{"compound": "RuAl(100)/ThNiSn(100) junction", "method": "r²SCAN+rVV10", "d_min (film–substrate) [Å]": 2.43, "interface dipole (ID) [eV]": 0.63}
{"compound": "ThSe(100)/As2Te3(100) junction", "method": "r²SCAN+rVV10", "d_min (film–substrate) [Å]": 3.25, "interface dipole (ID) [eV]": -1.09}